Simulation summary

MnPd₂Sn in No. 225, Ga on the Sn site, 1 in 8 | optPBE-vdW | density of states within about 0.4 eV of the Fermi energy: 0.499 states/eV per atom | spin polarization ratio near the Fermi energy: -23.52 % | total spin magnetic moment of the cell: 32.76 μB | maximum spin magnetic moment on a single atom: 3.892 μB
ZnCuS₂ in No. 115 | M11-L (remark: doubtful: the average over energy may be far from the value at the Fermi level itself, and can even change the other way) | density of states within about 0.4 eV of the Fermi energy: 0.582 states/eV per atom
1T-TiTe₂, Zn on the Ti site, 1 in 9 | rVV10 | density of states within about 0.4 eV of the Fermi energy: 0.556 states/eV per atom
D019 Mg₃Y | HSE06 hybrid DFT | density of states within about 0.4 eV of the Fermi energy: 0.618 states/eV per atom
Sn₄Si₄C₃Ge₅ in No. 1, Sb on the Si site (site 1 of 4), 1 in 8 | HSE03 | density of states within about 0.4 eV of the Fermi energy: 0.078 states/eV per atom
W₄AlSe₈ in No. 216 | HSE03 | density of states within about 0.4 eV of the Fermi energy: 0.553 states/eV per atom
Rh3Bi2S2 in I213 | r2SCAN meta-GGA | density of states within about 0.4 eV of the Fermi energy: 0.480 states/eV per atom
Ta2AgCuAl2 in Pm, W substituting for Ta (next to 2 Ag, 7 Al, 3 Cu and 4 Ta), 1 in 12 | HISS (remark: doubtful: the average over energy may be far from the value at the Fermi level itself, and can even change the other way) | density of states within about 0.4 eV of the Fermi energy: 0.349 states/eV per atom
ZrCr₆P₄ in No. 187, neutral Zr antisite on the Cr site (11-fold site), 33-atom cell | r2SCAN meta-GGA | density of states within about 0.4 eV of the Fermi energy: 0.649 states/eV per atom | spin polarization ratio near the Fermi energy: 17.42 % | total spin magnetic moment of the cell: 17.76 μB | maximum spin magnetic moment on a single atom: 2.097 μB
CoPdSi in No. 129 | DFT-LDA | density of states within about 0.4 eV of the Fermi energy: 0.865 states/eV per atom
Hf₂Te₃Se₅ in No. 6 | optB88-vdW | density of states within about 0.4 eV of the Fermi energy: 0.190 states/eV per atom | energy relative to the composition-weighted average of HfTe₄ and HfSe₄ in their P4/mcc forms: 1.774 meV per atom
Ti₄ZnN₂ in No. 63, neutral Zn vacancy defect, 42-atom cell | HSE06 hybrid DFT | density of states within about 0.4 eV of the Fermi energy: 0.326 states/eV per atom